1. PdCu₂ (C2/m), under 2 GPa: EAM (force field) lowest q = 0 optical phonon frequency ν_opt (minus sign if imaginary) 106.4 cm^-1
2. TaMo₇ (P4/mmm): EAM (force field) lowest q = 0 optical phonon frequency ν_opt (minus sign if imaginary) 131.3 cm^-1
3. HfZrSe₂Te₂ (P2/m): HSE06+D3(BJ) lowest q = 0 optical phonon frequency ν_opt (minus sign if imaginary) -108.1 cm^-1
4. B₂PAs (P4̄m2), +3% [100]/[001] shear strain: GGA-PBEsol lowest q = 0 optical phonon frequency ν_opt (minus sign if imaginary) 245.1 cm^-1, Tr(κ_L)/3 at 300 K 388.2 W/m·K, κ_L perpendicular to c at 300 K 418.1 W/m·K, κ_L,c(300 K) 328.2 W/m·K, directionally averaged lattice thermal conductivity at 300 K without isotope scattering 416.5 W/m·K